## Ba2N3Ta in C2/c, #15
r2SCAN+rVV10 results
maximum n⁷p²/(ρv) for Brillouin scattering: 211.3 10⁻⁹ m² s/kg
pressure derivative of the average refractive index (dn/dP): 6.02 10⁻³ per GPa
largest stress-optical coefficient: 8.9 per TPa
maximum M2 (longitudinal acoustic mode): 6.00 10⁻¹⁵ s³/kg

## Cu2RbSe4Ta in Ama2, #40
r2SCAN+rVV10 results
maximum n⁷p²/(ρv) for Brillouin scattering: 1352.7 10⁻⁹ m² s/kg
pressure derivative of the average refractive index (dn/dP): 55.94 10⁻³ per GPa
maximum M2 (longitudinal acoustic mode): 203.85 10⁻¹⁵ s³/kg

## LuSe2Tl in R-3m, #166
r2SCAN+rVV10 results
maximum n⁷p²/(ρv) for Brillouin scattering: 1774.5 10⁻⁹ m² s/kg
pressure derivative of the average refractive index (dn/dP): 25.17 10⁻³ per GPa
largest stress-optical coefficient: 34.9 per TPa
maximum M2 (longitudinal acoustic mode): 61.97 10⁻¹⁵ s³/kg